Calculated properties

[Zr(C5H7O2)2(OH)2] in aqueous solution (distorted octahedral, singlet, ligand bound by 4 carbonyl O; ligand, in any protonation state: acetylacetonate) was studied in B3LYP-D4/C-PCM with no outer waters, where its max. harmonic vib. freq. equals 3852 cm-1. Within B3LYP-D4/C-PCM with no outer waters, [Sn(C6H5O2)(H2O)2]+ (solvent: water) (distorted seesaw, singlet, ligand bound by 1 phenolic O and 1 phenolic OH, protonated at coordinated phenolic O; ligand, in any protonation state: catecholate) is found to have a max. harmonic vib. freq. of 3807 cm-1. Within B3LYP-D4/C-PCM with no outer waters, [VO(C3H3O4)(C3H4O4)(OH)]+ (solvent: water) (distorted octahedral, singlet, ligand bound by 4 carboxyl O, protonated at carboxyl O ×3; ligand, in any protonation state: malonate) is found to have a max. harmonic vib. freq. of 3704 cm-1. Within B3LYP-D4/C-PCM with no outer waters, [Ca(C2H4O7P2)(H2O)5]2- (solvent: water) (pentagonal bipyramidal, singlet, ligand bound by 2 phosphoryl O, protonated at alcohol O; ligand, in any protonation state: 1-hydroxyethane-1,1-diphosphonate) is found to have a max. harmonic vib. freq. of 3859 cm-1.